Simulation summary

InAlGa2O6 (space group Cm, monoclinic), +3.6% uniaxial strain along [100], other dimensions held; SevenNet-l3i5 (machine-learned potential); ΔE vs. the undeformed cell 9.159 meV/atom; σ (uniaxial, tension positive) 6.838 GPa